First-principles data

orthorhombic ordered InP$_{0.2}$Sb$_{0.8}$ (Cmmm, orthorhombic); r²SCAN; computed bandgap 0.0 eV
NaScW2O8 (P-3m1), on the lattice of NaAlW2O8; DD-r2SCANH; computed bandgap 7.1 eV
monoclinic Ag$_{3}$AuIn$_{5}$Sn$_{3}$ (Cm, monoclinic); r²SCAN; computed bandgap 0.0 eV
orthorhombic CS$_{2}$ (Cmce, orthorhombic), under an applied pressure of 3 GPa; r²SCAN; computed bandgap 2.5 eV
rhombohedral TiFeO$_{3}$ (R3c, rhombohedral); HSE06; computed bandgap 1.7 eV
monoclinic ordered TiTe$_{1.25}$S$_{0.75}$ (Cm, monoclinic); HISS+SOC; computed bandgap 0.0 eV
rhombohedral SrPbCl$_{6}$ (R$\bar{3}$, rhombohedral); HSE06; computed bandgap 2.7 eV
Cs2LiVI6 (P-3m1); vdW-DF2; computed bandgap 0.0 eV
monoclinic Co$_{4}$NiPt$_{4}$Cu (Cm, monoclinic), under an applied pressure of 3 GPa; HSE12s; computed bandgap 0.0 eV
trigonal Cd$_{4}$Sn$_{2}$SeTe$_{5}$ (P3m1, trigonal); HSE06; computed bandgap 0.0 eV
cubic V$_{3}$Co (Pm$\bar{3}$n, cubic), ε$_{biax}$ = +2% in the (110) plane; optB88-vdW; computed bandgap 0.0 eV
InAlPSb (P3m1); PBE0-1/3; computed bandgap 2.0 eV